Compound	Space group	Case	Method	Average nearest-neighbor distance ⟨d_NN⟩ [Å]	Distance between the top and bottom atomic planes of the slab [Å]	Shortest interatomic distance d_min [Å]
TaNbC2	P-6m2	(11-20) surface, 6.1 Å film	DFT (PBE)	2.112	4.450	2.033